Calculated properties

Crystal & Symmetry & System & Method & Volume [Å³/atom] \\
\hline
rhombohedral Ga$_{2}$Al$_{5}$N$_{4}$Bi$_{3}$ & R3m, #160 & - & DFT-PBEsol & 17 \\
HgZn5S5Se & P3m1 & -1.6% uniaxial strain along [0001] & PET-MAD-S 1.6 (machine-learned potential) & 21 \\